Calculated properties

formula, symmetry, case, method, remark, result
the reaction AlI3* → AlI2* + I* on Al-terminated Al3Ti(110) precovered with 15.0 F per nm², -, 1.4 nm² cell, r2SCAN+rVV10//rev-vdW-DF2, "the same calculation in rev-vdW-DF2 missed its lab check on clean surfaces' barriers; the layer has a lower arrangement that the search missed; the surface itself rearranges; the layer rearranges into a higher form than its reference, and a lower one may exist; may include a further rebuilding of the surface; any barrier to entering the layer is left out; only an estimate, as no saddle converged", energy of the transition state relative to the gas-phase reactant 0.02 eV
"Mo(110), with half a layer of O in threefold hollows (2×1)", -, "F atom (bonded to 3 Mo of the surface; one of 2 alike) of reacted ClF3 (split into Cl (on Mo) and 3 × F (on Mo)), coverage 0.89 per nm²", r2SCAN on r2SCAN+rVV10 geometries, other products may be lower, "Bader charge of F (ground state) -0.71 e; Bader charge of F (with the core hole, counting its charge) -0.06 e; adsorbate's gain of Bader electrons with the core hole (which overstates the charge transfer) 0.40; range of the initial-state F 1s shifts over the like atoms (highest less lowest) 0.26 eV"
sapphire (alumina), -, "Ga_Al–C_O center, lowest formation energy configuration for each q", HSE06 hybrid DFT, not checked against measurements, "relaxation volume (charge -2, Fermi level at the valence band top) 14.9 Å³; relaxation volume (charge -2, Fermi level at the conduction band bottom) -1.5 Å³; slope of the formation energy with tensile biaxial strain in the (001) plane (charge -2, Fermi level at the valence band top) -538 meV/%; slope of the formation energy with tensile strain under uniaxial stress along [100] (charge -2, Fermi level at the valence band top, minimum over orientations) -206 meV/%; slope of the formation energy with tensile strain under uniaxial stress along [100] (charge -2, Fermi level at the valence band top, maximum over orientations) -169 meV/%"
amorphous gallium zinc oxide with an atomic Ga:Zn ratio of 5:1, -, "Zn atom (bonded to 5 O; 3.37 Å from the defect) at interstitial H (charge -1; as H on metal; nearest metals Ga at 1.6 Å, Ga at 2.7 Å, Ga at 3.2 Å, Ga at 3.2 Å and Zn at 3.4 Å)", LAK on r2SCAN geometries, such values missed their lab check; a learned potential made the glass; usually not the lowest form at this charge; includes a lasting rearrangement of the glass, quadrupole coupling C_Q of ⁶⁷Zn 20.0 MHz
perovskite CaTiO3 with 1 In for Ti and 1 Ta for Ti in 8 formula units, -, "lowest arrangement found, stress-free, space group P1", DFT (PBEsol), not checked against measurements, computed band gap 2.30 eV
antipolar orthorhombic (Pbca) Hf0.5Zr0.5O2 with Ga on 12.5% of the cation sites and compensating vacancies on 3.12% of the O sites, -, "clamped to the polar phase's (111) plane at 0% biaxial strain, in its own lowest orientation, one quasi-random Hf14Zr14Ga4O62 cell", r2SCAN meta-GGA, not checked against measurements, shortest edge of the pseudocubic cell 5.015 Å; middle edge of the pseudocubic cell 5.068 Å; longest edge of the pseudocubic cell 5.242 Å
zinc blende ZnS with Mg on 50% of the cation sites, -, "stress-free, one quasi-random Zn24Mg24S48 cell", r2SCAN meta-GGA, not checked against measurements, energy relative to the wurtzite phase 5.1 meV per formula unit
amorphous indium zinc oxide with an atomic In:Zn ratio of 1:5, -, "O atom (bonded to 4 Zn; 3.08 Å from the defect) at interstitial H (charge +1; as a hydroxyl; nearest metals Zn at 2.2 Å, Zn at 2.3 Å, Zn at 2.5 Å, Zn at 2.8 Å and Zn at 2.9 Å)", LAK on r2SCAN geometries, such values missed their lab check; a learned potential made the glass, quadrupole coupling C_Q of ¹⁷O 1.25 MHz
Si0.5Ge0.5(100)-(2×1):F (one F per dimer atom), -, "etch step (*Si)GeF3 + *Ge-F → *Si + *Ge + GeF4(g) (GeF4 leaving, with a neighbour's F; once the site has reacted with 2 F2), at the Ge that starts bonded to F at 1.70, F at 1.76, F at 1.76, F at 2.27 and Si at 2.37 Å, whose 2.37 Å bond breaks, 1.22 nm² cell", HSE06-D3(BJ)//r2SCAN+rVV10 with a ωB97M-V cluster correction, r2SCAN+rVV10 missed its lab check on barriers; a higher saddle may lie on the way; one random arrangement of the alloy; the saddle covers only a later part of the step, "activation barrier 1.96 eV; overall barrier (largest rise from any state to a later one, desorption included) 1.96 eV"
monoclinic hafnium oxide, "P2_1/c, monoclinic", "Sc_Hf–C_O center, charge +1, spin 1, on the O site with 3 Hf at a mean 2.08 Å, about C1 symmetry, nucleus: Sc with 6 O at 2.06 to 2.19 Å and 1 C at 2.31 Å, part of the defect, 2.31 Å from the atom with the most spin", r2SCAN on HSE06 geometries, transition-metal guests' couplings missed their lab check; the ground state is unsure, isotropic ⁴⁵Sc hyperfine coupling a 11.1 MHz; axial ⁴⁵Sc hyperfine coupling b (A∥ = a + 2b) 7.55 MHz
M-phase (P21/c) Hf0.5Zr0.5O2 (-111) film with 6 layers of metal ions and vacuum on both sides, -, "Hf and Zr in alternate planes, with 2 H2O taken up on each face, doped with 1 Sr for Hf and 1 O vacancy per 44 Å² cell, dopants in the outermost cation layer at the face with the higher vacuum level before doping", PBEsol on r2SCAN+rVV10 geometries, the same calculation in r2SCAN+rVV10 missed its lab check, segregation energy from the film's middle (negative if favorable) -1.963 eV per Sr
oxidation of the Si–H bond in SiF3-H by ClO⁻ in water, -, "3 more waters included explicitly, 1 mol dm⁻³ etchant, oxidation proceeds stepwise", ωB97M-V/C-PCM//B3LYP-D4, "this method missed its lab check; only the oxidant's O transfer was searched, and its Cl transfer may be much faster", "Gibbs energy barrier at 25 °C (largest rise from the reactants or any minimum reached first, even off the path) 67.4 kJ/mol; log10 of the Eyring rate per bond in s⁻¹ (25 °C, 1 mol/L of etchant) 1.0"
a-In–Ga–Zn–O with cation ratio In:Ga:Zn = 1:3:6, -, "O atom (bonded to 1 Ga and 3 Zn at 1.88 to 2.10 Å), defect-free quenched configuration #7", HSE06 on r2SCAN geometries, "such values missed their lab check; a learned potential made the glass; the sign means little, as η is near 1", quadrupole coupling C_Q of ¹⁷O -1.96 MHz
added fluorine atom in amorphous Al60Ti40, -, "one simulation box, in the deepest energy well, surrounded by Ti at 2.00, 2.03, 2.06 and 2.08 Å", r2SCAN meta-GGA, a learned potential made the glass, vibrational frequency of F in the fixed host (lowest of three modes) 297 cm⁻¹; vibrational frequency of F in the fixed host (middle of three modes) 344 cm⁻¹; vibrational frequency of F in the fixed host (highest of three modes) 496 cm⁻¹
gaseous SeCl(NH2), -, name: amidochloroselenium, binary-encounter-Bethe (BEB) theory on G0W0 levels//ωB97X-D3(BJ), this method missed its lab check, peak total electron-impact ionization cross section 10.7 Å²
gas-phase dissociation GeMe2(NMe2)⁺ → GeMe2 + NMe2⁺ (rearranged), -, -, ωB97M-V//ωB97X-D3(BJ), not checked against measurements; a structure keeps a stray imaginary mode, dissociation energy at 0 K 2.01 eV
a-In–Ga–Zn–O with cation ratio In:Ga:Zn = 2:3:1, -, "Ga atom (bonded to 4 O at 1.84 to 1.87 Å), defect-free quenched configuration #3", HSE06 on r2SCAN geometries, such values missed their lab check; a learned potential made the glass, quadrupole coupling C_Q of ⁷¹Ga -14.0 MHz
saddle point of the gas-phase ReCl5 + HN(CH3)2 → Re(N(CH3)2)Cl4 + HCl protolysis step, -, triplet channel, ωB97X-D3(BJ), -, magnitude of the imaginary frequency 985 cm-1; total Hirshfeld charge on the first reactant's atoms -0.16 e; net spin population on the first reactant's atoms 1.99
amorphous indium zinc oxide with an atomic In:Zn ratio of 5:1, -, "O atom (bonded to 2 In and 1 Zn; 3.97 Å from the defect) at interstitial H (charge -1; as H on metal; nearest metals In at 1.8 Å, In at 1.9 Å, In at 2.1 Å, Zn at 3.1 Å and In at 3.4 Å)", r2SCAN meta-GGA, such values missed their lab check; a learned potential made the glass; the structure isn't a minimum in HSE06; usually not the lowest form at this charge, quadrupole coupling C_Q of ¹⁷O 5.15 MHz; field-gradient asymmetry η 0.57
"CH3CHCH2* → CH3CCH2* + H* step on a η2-CuAl(001) slab with Al/Cu termination, Miller indices referred to axes b < c < a", -, -, r2SCAN+rVV10//rev-vdW-DF2, the same calculation in rev-vdW-DF2 missed its lab check, activation barrier from the adsorbed reactant 1.26 eV; energy of the transition state relative to the gas-phase reactant 0.01 eV
the aqueous cleavage of the Ge-O bond of Ge(OH)3-OSiH3 (a cluster model of SiGe's oxide) by F⁻, -, "4 further explicit waters, etchant at 1 mol/L, associative path", PBE0-D3(BJ)/SMD//B3LYP-D4, this method missed its lab check, "Gibbs energy barrier at 25 °C (largest rise from the reactants or any minimum reached first) 51.9 kJ/mol; log10 of the Eyring rate per bond in s⁻¹ (25 °C, 1 mol/L of etchant) 3.7"
Co, P63/mmc, "(0 1 -1 10) surface, unreconstructed, vicinal to (0001)", RPBE on rescaled PBEsol geometries, not checked against measurements, surface energy 2.06 J/m2
Zn-Zr co-doped wurtzite AlN with 16.7% Zn and 16.7% Zr on the cation sites, -, "(0001)-oriented film at -1% biaxial strain, single Al32Zn8Zr8N48 special quasirandom structure, lowest unconstrained polarization-switching path found for 48 formula units", r2SCAN meta-GGA, not checked against measurements, switching barrier 71.7 meV per formula unit
amorphous indium gallium oxide with an atomic In:Ga ratio of 2:1, -, "O atom (bonded to 3 In and 1 Ga; 2.60 Å from the defect) at an O vacancy (charge 0; the missing O was bonded to 2 In and 1 Ga; nearest metals In at 1.9 Å, In at 2.1 Å, Ga at 2.2 Å, In at 3.6 Å and In at 3.6 Å)", LAK on r2SCAN geometries, such values missed their lab check; a learned potential made the glass; it may ionize in a larger cell, quadrupole coupling C_Q of ¹⁷O -3.18 MHz